Simulation summary

When a V_Ge⁰ center (3-fold site) in Ge2SbSe3 (P-1) (36-atom host supercell, chemical potentials taken from the elemental phases) is calculated with r2SCAN+rVV10, the energy of formation is 0.96 eV.